Simulation summary

According to r²SCAN, KMn2RhO6 in P63/mcm, no. 193 has a maximum local magnetic moment of 2.55 μB, a volume magnetization μ_0M of 0.00 T and an energy by which FM order is favored over the best competing order of -28 meV per magnetic atom.
According to r²SCAN, K3BAs2 in Immm, no. 71 has a theoretical density of 2.42 g cm⁻³, a formation energy ΔE_cp relative to the most competing phases of 16 meV/atom and a cohesive energy (E_coh) of 2.90 eV atom⁻¹. As measured, K3BAs2 (monoclinic, C2/c) has a density of 2.468 g/cm³ (calculated from X-ray cell).
According to G0W0 from r2SCAN (with r2SCAN's spin-orbit coupling added), LiAgF4 in P21/c, no. 14 has a calculated spin-orbit-corrected G0W0 minimum direct gap of 4.58 eV and a calculated energy of the minimum direct gap above E_g in G₀W₀ with SO coupling of 0.19 eV.
According to r²SCAN, AuGeAs in C2 has a ΔE_f of -0.1 eV atom⁻¹.
At the HSE06 level, Be2As2O7 in P-3 shows a calculated min. direct gap of 6.07 eV.
According to r²SCAN, ThMn2B2 in I4/mmm has a V/N of 14 Å^3/atom.
According to r2SCAN+rVV10, CsRuO3 in P63/mmc has a calculated band-gap energy of 1.2 eV.
At the r2SCAN+U level, NaHf2VF11 in C2/m, no. 12 shows a ΔE_f of -3.8 eV atom⁻¹.
According to PBEsol+U+V, Li2FeSiO4 in I212121, no. 24 (element: Fe) has an average Hubbard interaction ⟨U⟩ by the linear-response (LR) method of 7.10 eV, a linear-response inter-site V averaged over the ligands of 1.09 eV and a fraction of d character at the top of the valence band in PBEsol+U+V of 32 %.
According to r²SCAN, EuCl3 in P63/m has a calculated min. direct gap of 0.11 eV.
At the r²SCAN level, BaZnGa in Pmma shows a ΔE_f of -0.4 eV atom⁻¹.
According to r²SCAN, Li2SrPb in Fm-3m, no. 225 has a ΔE_f of -0.5 eV atom⁻¹.